Simulation summary

| Formula | Symmetry | Method | Enthalpy of formation [eV atom⁻¹] |
|---|---|---|---|
| BrCl<sub>6</sub>CsCuK | #119 | hybrid DFT (HSE06) | -1.01 |